{"compound": "Ge2Si7C", "space_group": "R3m", "system": "(11-20) surface, 7.5 Å film", "method": "PBEsol", "N(E) within ~0.2 eV of EF [states/eV per atom]": 0.317}
{"compound": "cubic Ca6IrPdSr2", "space_group": "Fm-3m", "system": "neutral Sr monovacancy, 30 atoms per supercell, pure elements as reference", "method": "r2SCAN", "ΔEf [eV]": 0.74}
{"compound": "rhombohedral ClCsF6", "space_group": "R-3m", "system": "(11-20) face, 8.6 Å slab", "method": "HSE06", "ionization potential (IP) [eV]": 8.49}
{"compound": "CaAuGa6", "space_group": "P4/mmm", "system": "Li substituting for Au, 1 in 4", "method": "r2SCAN", "unit-cell parameter a [Å]": 4.460, "lattice parameter c [Å]": 7.802, "mean dopant–neighbour distance over the 8 closest atoms [Å]": 2.544, "lattice volume change on a per-atom basis [%]": -0.415}
{"compound": "Pb2Sn2TeSe3", "space_group": "Cm", "method": "rev-vdW-DF2", "direction-averaged hole mass mh (harmonic mean) [m_e]": 0.170}
{"compound": "orthorhombic As2B4PSb", "space_group": "Pmm2", "system": "neutral B monovacancy (next to 2 As and 2 P), supercell size: 64 atoms", "method": "r2SCAN", "average nearest-neighbor outward relaxation at the defect site [Å]": 0.042, "maximum change in position of a host atom [Å]": 0.142}
{"compound": "tetragonal Ca4InZn3", "space_group": "I4/mmm", "system": "(100) face, 13.0 Å slab", "method": "PET-OMat-S (machine-learned potential)", "specific surface energy [J/m^2]": 0.56}
{"compound": "monoclinic Ni5Pt7", "space_group": "P2/m", "system": "neutral Pt monovacancy (next to 5 Ni and 7 Pt), supercell size: 24 atoms", "method": "PBEsol", "remark": "doubtful: it relaxed to a cell whose proportions differ from the given one's by over 8%", "N(E) within ~0.4 eV of EF [states/eV per atom]": 1.508, "spin polarisation near the Fermi level [%]": -34.55, "total magnetization of the cell [μ_B]": 10.57, "maximum spin magnetic moment on a single atom [μ_B]": 0.777}